First-principles data

crystal	space group	case	theory	remark	result
α-tin	-	substitutional Ni (Ni_Sn), substituted fraction x = 1/32	BEEF-vdW	-	D(E) averaged from about 0.4 eV below to about 0.4 eV above EF 0.312 states/eV per atom
Zr2Nb2WC5	Cm	-	rSCAN	-	D(E) averaged from about 0.4 eV below to about 0.4 eV above EF 0.294 states/eV per atom
Ni3Al2	Fdd2	-	PBEsol	-	bulk modulus 179 GPa
M-type GdTaO4	C2/c	Ti substituting for Ta, 1 in 4	HSE06	doubtful: it includes the strain energy of another functional's geometry	substitution energy 2.9 eV